Calculated properties

With PBE, we obtain for RbCaH3 (Pm-3m) a magnetic moment of 0.00 μB/atom.
Calculations on SrCdO2 (R-3m) with an optimally tuned hybrid with spin-orbit coupling yield a calculated energy gap of 3.62 eV.
Calculations on Ruddlesden-Popper CoSr₂O₄ with r2SCAN yield a largest local moment of 1.91 Bohr magnetons, a magnetisation μ0M of 0.27 T and an absolute value of the spin polarization at EF of 33 %.
With r2SCAN, we obtain for Fe₄CuLi₃O₁₂ (Immm, No. 71) a magnetic moment of 0.00 μB/atom.